First-principles data

Compound; Space group; System; Method; Surface energy [J/m2]
As3 Sn4(10-11) surface; R-3m; 10.7 Å thick layer; MACE-MPA-0 (machine-learned potential); 0.39